Task: estimate the VASP (PBEsol, Makov-Payne) result for a single Sn dopant in HfO2 at a relative chemical potential Δμ(O) of −4 eV.
Answer: depth of the first electron 0.444 eV, optical depth of the first electron 1.40 eV, correlation energy U -0.226 eV and binding energy 0.000 eV